Simulation summary

[rev-vdW-DF2] cluster of 5 Bi atoms on a MoS2 monolayer, minimum-energy configuration found, non-reacted with the surface (remark: the same calculation in r2SCAN+rVV10 missed its lab check): average adatom–adatom binding energy per atom of the cluster, isolated-adatom reference (positive = attractive) = 1.88 eV, E_(N−1) + E1 − EN (adsorbed clusters and isolated adatom) = 1.37 eV, Eb/n relative to isolated gas-phase atoms (positive = bound) = 2.30 eV, E_3 + E_2 − EN (adsorbed clusters, N the total number of atoms) = 2.05 eV
[PBEsol] Cu_2 cluster on the clean TiN(100) surface, minimum-energy configuration found, non-reacted with the surface (remark: the same calculation in r2SCAN+rVV10 missed its lab check): average adatom–adatom binding energy per atom of the cluster, isolated-adatom reference (positive = attractive) = 0.59 eV, E_(N−1) + E1 − EN (adsorbed clusters and isolated adatom) = 1.17 eV, energy per atom relative to the bulk metal = 1.57 eV, Eb/n relative to isolated gas-phase atoms (positive = bound) = 2.51 eV
[r²SCAN+rVV10] a 2-atom Ru cluster on bare NiSi(010), in the setting Pnma, whose b is the shortest axis, lowest form found, including any reaction with the surface (remark: this method missed its lab check; it reacts with the surface, and a lower structure may well be missing; the thin slab distorts; the surface is metastable, as it has a lower form): average adatom–adatom binding energy per atom of the cluster, isolated-adatom reference (positive = attractive) = -0.05 eV, energy per atom relative to the bulk metal = -0.30 eV, Eb/n relative to isolated gas-phase atoms (positive = bound) = 6.97 eV
[PBEsol] 3-atom Ir nanocluster on ML h-BN, minimum-energy configuration found, non-reacted with the surface (remark: the same calculation in r2SCAN+rVV10 missed its lab check): average adatom–adatom binding energy per atom of the cluster, isolated-adatom reference (positive = attractive) = 2.44 eV, E_(N−1) + E1 − EN (adsorbed clusters and isolated adatom) = 4.04 eV, energy per atom relative to the bulk metal = 4.31 eV, Eb/n relative to isolated gas-phase atoms (positive = bound) = 4.07 eV
[r²SCAN+rVV10] a 3-atom Ru cluster on Si(111), with one CH3 on each top Si atom, lowest form found, unreacted with the surface (remark: this method missed its lab check; may include a change of the surface itself; an atom lies within the surface; includes the cost of raising sunken adatoms to the surface; rests on an intact structure that is metastable against reacting with the surface): average adatom–adatom binding energy per atom of the cluster, isolated-adatom reference (positive = attractive) = -2.34 eV
[PBEsol] adsorbed Al cluster of size n = 2 on Cu(111), minimum-energy configuration found, non-reacted with the surface (remark: the same calculation in r2SCAN+rVV10 missed its lab check): average adatom–adatom binding energy per atom of the cluster, isolated-adatom reference (positive = attractive) = 0.15 eV, E_(N−1) + E1 − EN (adsorbed clusters and isolated adatom) = 0.31 eV, energy per atom relative to the bulk metal = 0.27 eV, Eb/n relative to isolated gas-phase atoms (positive = bound) = 3.54 eV
[PBEsol] cluster of 2 Ta atoms on a WS2 monolayer, minimum-energy configuration found, non-reacted with the surface (remark: the same calculation in r2SCAN+rVV10 missed its lab check; a much lower form may have been missed; rests on an intact structure that is metastable against reacting with the surface): average adatom–adatom binding energy per atom of the cluster, isolated-adatom reference (positive = attractive) = 1.42 eV, E_(N−1) + E1 − EN (adsorbed clusters and isolated adatom) = 2.83 eV, energy per atom relative to the bulk metal = 4.73 eV, Eb/n relative to isolated gas-phase atoms (positive = bound) = 4.20 eV
[rev-vdW-DF2] W_n (n = 3) on a fluorinated α-Al2O3(0001) slab with 15.3 bridging F per nm², minimum-energy configuration found, non-reacted with the surface (remark: the same calculation in r2SCAN+rVV10 missed its lab check; a cluster changed between flat and heaped in this method; the flat form isn't level): average adatom–adatom binding energy per atom of the cluster, isolated-adatom reference (positive = attractive) = 3.56 eV, E_(N−1) + E1 − EN (adsorbed clusters and isolated adatom) = 5.50 eV, energy per atom relative to the bulk metal = 5.02 eV, Eb/n relative to isolated gas-phase atoms (positive = bound) = 3.71 eV